Calculations on the reaction C4H11N* → C4H8 + H2N* + H* at a full inhibitor layer of butylamine (bound by BuNH2 → C4H11N*; 1.7 per nm²) on amorphous Si₃N₄ with 4.3 NH₂ and 4.3 NH per 100 Å² of surface (1.16 nm² periodic slab model) with transition-state theory on optB88-vdW//r²SCAN+rVV10 (remark: r2SCAN+rVV10 missed its lab check on layers' densities and losses; its edge-sharing tetrahedra may be unusually reactive; one patch of a glass that a learned potential made; other bonds change too; the initial surface has a lower form; the loss may only thin the layer; the slab has a lower form) yield a log10 of the net rate per site in s⁻¹, ignoring competing reactions (150 °C) of -4.3, a log10 of the net rate per site in s⁻¹, ignoring competing reactions (250 °C) of -1.0, a log10 of the net rate per site in s⁻¹, ignoring competing reactions (350 °C) of 1.2 and a log10 of the net rate per site in s⁻¹, ignoring competing reactions (450 °C) of 2.8.

With transition-state theory on r²SCAN+rVV10, we obtain for the reaction RuO4 → RuO4* (between the inhibitors) at a full inhibitor layer of aniline (bound by aniline → C6H6N* + ½ H2; 5.4 per nm²), less one molecule per cell, on clean Cu(111) surface (in-plane cell area 1.48 nm², pressure of the gas 10 Pa) (remark: not checked against measurements; from a constrained structure, not a true saddle; the adsorbed precursor is ionized, so this holds only at about one per cell; the top may be a constrained point on the way into the layer; with estimated vibrations) a log10 of the net rate per site in s⁻¹, ignoring competing reactions (150 °C) of -3.0, a log10 of the net rate per site in s⁻¹, ignoring competing reactions (250 °C) of -2.3 and a log10 of the net rate per site in s⁻¹, ignoring competing reactions (350 °C) of -1.8.

With transition-state theory on HSE06-D3(BJ)//r²SCAN+rVV10, we obtain for the reaction O-H* + MoO2Cl2 → O-MoO2Cl* + HCl at a full inhibitor layer of 1,3-dimethylimidazol-2-ylidene (bound by IMe + H* → C5H9N2*; 0.7 per nm²) on amorphous SiO₂ surface with an OH density of 4.1 nm⁻² (in-plane cell area 1.45 nm², pressure of the gas 10 Pa) (remark: not checked against measurements; includes a rearrangement of the surface; one patch of a glass that a learned potential made; the slab has a lower form; with estimated vibrations) a log10 of the net rate per site in s⁻¹, ignoring competing reactions (250 °C) of 0.9, a log10 of the net rate per site in s⁻¹, ignoring competing reactions (400 °C) of 1.9 and a log10 of the net rate per site in s⁻¹, ignoring competing reactions (550 °C) of 1.5.

Calculations on the reaction Ru(tmm)(CO)3 → Ru(tmm)(CO)2* + CO* (Ru(tmm)(CO)3 = tricarbonyl(trimethylenemethane)ruthenium) at a full inhibitor layer of 1-hexyne (bound by BuCCH → C6H9* + ½ H2; 6.3 per nm²) on clean Ru(0001) surface (in-plane cell area 1.57 nm², pressure of the gas 10 Pa) with transition-state theory on rev-vdW-DF2//r²SCAN+rVV10 (remark: not checked against measurements; from a constrained structure, not a true saddle; the final products' energy is unknown; with estimated vibrations) yield a log10 of the net rate per site in s⁻¹, ignoring competing reactions (150 °C) of -95.2, a log10 of the net rate per site in s⁻¹, ignoring competing reactions (250 °C) of -77.3 and a log10 of the net rate per site in s⁻¹, ignoring competing reactions (350 °C) of -65.0.

With transition-state theory on optB88-vdW//r²SCAN+rVV10, we obtain for the reaction [C6H6N]* + Mo(NMe2)4 → NMe2* + [C6H6N]Mo(NMe2)3 (Mo(NMe2)4 = tetrakis(dimethylamido)molybdenum) at a full inhibitor layer of aniline (bound by aniline → C6H6N* + ½ H2; 4.5 per nm²) on bare TiN(100) slab (in-plane cell area 1.78 nm², pressure of the gas 10 Pa) (remark: not checked against measurements; from a constrained structure, not a true saddle; its electronic state is in doubt; the final products' energy is unknown; with estimated vibrations) a log10 of the net rate per site in s⁻¹, ignoring competing reactions (150 °C) of -50.7, a log10 of the net rate per site in s⁻¹, ignoring competing reactions (250 °C) of -42.3 and a log10 of the net rate per site in s⁻¹, ignoring competing reactions (350 °C) of -36.6.

With transition-state theory on r²SCAN+rVV10, we obtain for the reaction Mo(CO)6 → Mo(CO)6* (between the inhibitors) at a full inhibitor layer of (dimethylamino)trimethylsilane (bound by SiMe3(NMe2) → SiC5H14N* + ½ H2; 2.0 per nm²) on clean W(110) surface (in-plane cell area 1.48 nm², pressure of the gas 10 Pa) (remark: not checked against measurements; from a constrained structure, not a true saddle; the inhibitors move aside, over an unknown barrier; the top may be a constrained point on the way into the layer; with estimated vibrations) a log10 of the net rate per site in s⁻¹, ignoring competing reactions (150 °C) of 4.0, a log10 of the net rate per site in s⁻¹, ignoring competing reactions (250 °C) of 3.2 and a log10 of the net rate per site in s⁻¹, ignoring competing reactions (350 °C) of 2.4.

With transition-state theory on ωB97M-V//r²SCAN+rVV10, we obtain for the reaction O-[C5H13O2Si]* + MoO2Cl2 → O-MoO2Cl* + [C5H13O2Si]Cl* at a full inhibitor layer of trimethoxy(propyl)silane (bound by Si(nPr)(OMe)3 + H* → SiC5H13O2* + CH4O; 2.5 per nm²), less one molecule per cell, on amorphous HfO₂ surface with an OH density of 6.7 nm⁻² (in-plane cell area 1.19 nm², pressure of the gas 10 Pa) (remark: not checked against measurements; one patch of a glass that a learned potential made; the product can fall back, so it assumes a further step that takes 1 s; with estimated vibrations) a log10 of the net rate per site in s⁻¹, ignoring competing reactions (250 °C) of -6.5, a log10 of the net rate per site in s⁻¹, ignoring competing reactions (400 °C) of -6.8 and a log10 of the net rate per site in s⁻¹, ignoring competing reactions (550 °C) of -8.0.

With transition-state theory on rev-vdW-DF2//r²SCAN+rVV10, we obtain for the reaction Ru(dmbd)(CO)3 → Ru(CO)3* + dmbd* (Ru(dmbd)(CO)3 = tricarbonyl(2,3-dimethylbutadiene)ruthenium) on clean Mo(110) surface (in-plane cell area 1.12 nm², pressure of the gas 10 Pa) (remark: this method missed its lab check on sticking probabilities; from a constrained structure, not a true saddle; with estimated vibrations) a log10 of the net rate per site in s⁻¹, ignoring competing reactions (150 °C) of 2.3, a log10 of the net rate per site in s⁻¹, ignoring competing reactions (250 °C) of 3.8, a log10 of the net rate per site in s⁻¹, ignoring competing reactions (350 °C) of 3.5 and a log10 of the net rate per site in s⁻¹, ignoring competing reactions (450 °C) of 3.1.